{"compound": "β-Ga2O3", "space_group": "C2/m", "system": "Mg on Ga's site next to Zn on Ga's site, charge -1, spin 1/2, on the Ga site with 4 O at a mean 1.84 Å and the Ga site with 6 O at a mean 2.00 Å, about C1 symmetry, nucleus: Ga with 4 O at 1.81 to 1.88 Å, 1.88 Å from the atom with the most spin", "method": "PBEsol on HSE06 geometries", "remark": "the isotropic part lacks core polarization", "⁶⁹Ga isotropic hyperfine coupling [MHz]": -63.8, "b(⁶⁹Ga) (axial hf term, A∥ = a + 2b) [MHz]": -1.39}